First-principles data

## the gas-phase protolysis Nb(NH2)3Cl2 + NH3 → Nb(NH2)4Cl + HCl
collision-limit rate theory on ωB97M-V//ωB97X-D3(BJ) results
remark: this method missed its lab check on rates; no saddle was found, and the real rate may be far lower; a second search found a slower path, over a saddle
log10 rate constant (upper bound, cm3 molecule-1 s-1, 100 °C, high-P limit): -18.7
log10 rate constant (upper bound, cm3 molecule-1 s-1, 200 °C, high-P limit): -16.8
log10 rate constant (upper bound, cm3 molecule-1 s-1, 300 °C, high-P limit): -15.5
log10 rate constant (upper bound, cm3 molecule-1 s-1, 400 °C, high-P limit): -14.6

## clean (110) surface of rutile-phase SnO2 following HF adsorption to a coverage of 3.1 molecules/nm², in-plane supercell area: 1.29 nm2
r2SCAN+rVV10 results
remark: sensitive to the slab's thickness
⟨q_Bader⟩ before modification, surface O sites taking up 1 added H: -1.22 e
Q_Bader (mean, after modification) of surface O bonded to 1 added H: -1.26 e
⟨d(O–Sn)⟩ of the intact back bonds before modification for surface O bonded to 1 of the added H atoms: 1.978 Å
mean O–Sn back-bond length after modification, intact back bonds of surface O bonded to 1 added H: 2.104 Å

## boron nitride, nitrogen recoil atom, hexagonal BN structure, bonded to 3 B, 192-atom cell at 0 K, at r2SCAN+rVV10's lattice, kicked about 3° off [0001], 88° from pointing at a bonded neighbour, on a line that passes 0.2 Å from the B atom 3.2 Å ahead
r2SCAN molecular dynamics results
greatest distance of the primary recoil atom from its original site for an initial kinetic energy of 32.6 eV: 3.03 Å
greatest distance of the primary recoil atom from its original site for an initial kinetic energy of 35.7 eV: 3.10 Å

## reactant complex of the gas-phase ligand exchange Ir(Me-amd)(CO)2 + AlH3 → IrH(CO)2 + AlH2(Me-amd), singlet; Me-amd: N,N'-dimethylacetamidinate
ωB97X-D3(BJ) results
length of the Ir–N bond that is cleaved in the reaction: 2.09 Å
Ir-N Mayer bond order (bond broken by the reaction): 0.92
length of the Al–H bond that is cleaved in the reaction: 1.60 Å
Al-H Mayer bond order (bond broken by the reaction): 0.93
Ir–H distance (bond formed in the reaction): 3.20 Å
MBO(Ir–H) for the bond formed during the reaction: 0.02

## α-quartz SiO2(10-10) with 7.6 vicinal silanols per nm², recoil ejection of Si(OH) from the surface, kick along the outward normal to the group Si(OH) as a whole, which has 3 Si-O bonds to the surface and whose Si lies 1.35 Å below the highest atom, 1.31 nm² cell at 0 K, one trajectory after a recoil of 26.13 eV, the departing fragment being the kicked atoms with any ligands that hung on them, less any that have broken away
r2SCAN molecular dynamics results
height gained by the departing fragment at t = 60.38 fs: 3.52 Å
height gained by the departing fragment at t = 92.8 fs: 4.01 Å
height gained by the departing fragment at t = 125.58 fs: 4.52 Å
height gained by the departing fragment at t = 152.47 fs: 5.00 Å

## bilayer of α-In2Se3-type In2S3 (fourfold side up) on α-In2Se3-type In2S3 (fourfold side down) in AbBcA AcBbA stacking, layers pressed together at 2 GPa, registry given from bottom to top, anions as capital letters
r2SCAN+rVV10 results
remark: not checked against measurements; a layer's own planes slip at some shifts, so it may keep its form only by symmetry
energy (enthalpy) relative to AbBcA BaCcB stacking: 215.71 meV per unit cell
vertical distance between the nearest atomic planes of adjacent layers: 3.445 Å

## aluminum antimonide (No. 216), stretched along [100], otherwise unconstrained
HSE06 on r2SCAN geometries results
remark: on a coarse k-mesh that may miss the band edges
energy gap Eg at the strain of maximum r2SCAN stress: 0.00 eV

## amorphous InGaZnO4 quenched at 3 K/ps, O atom (bonded to 1 In, 1 Ga and 2 Zn; 2.80 Å from the defect) at an O vacancy with one H 2.2 Å away (charge -1; as H on metal; the missing O was bonded to 1 In, 1 Ga and 2 Zn; the metals nearest to the vacant site are Ga at 1.7 Å, Zn at 1.8 Å, Zn at 2.3 Å, In at 2.4 Å and Zn at 2.9 Å)
LAK on r2SCAN geometries results
remark: such values missed their lab check; a learned potential made the glass; metals trap two of the electrons, and in HSE06 such forms are almost never as stable as charge +1
oxygen-17 quadrupolar coupling C_Q: 2.10 MHz